Computed values

We ran r²SCAN molecular dynamics on the Si PKA in CSi (space group P63mc) (4H structure, 0 K, supercell of 192 atoms, struck atom 4-fold coordinated by C on one of the symmetry-distinct sites, initial velocity ≈3° from [0001] and 3° from the line to a bonded atom, aimed 0.1 Å wide of the C atom 1.9 Å down the path) (remark: not checked against measurements; from the kinematics of one head-on collision with a free atom) and found that its lowest Xe ion impact energy that can deliver the threshold recoil for any residual damage is 102 eV and its knock-on threshold Eth (incident electron energy, any stable defect) is 505 keV.
When the O PKA in HfO2 (monoclinic (baddeleyite), β = 99° with a < b < c, 3-coordinated by Hf, N = 192, T = 0 K, recoil direction d = [0.56 1 0.7], 55° from the direction to a bonded neighbour, 0.8 Å miss distance from the O atom 2.7 Å ahead) is calculated with r²SCAN molecular dynamics (remark: this method missed its lab check in oxides; from the kinematics of one head-on collision with a free atom), the lowest Xe ion impact energy that can deliver the threshold recoil for any residual damage is 88.3 eV and the knock-on threshold Eth (incident electron energy, any stable defect) is 207 keV.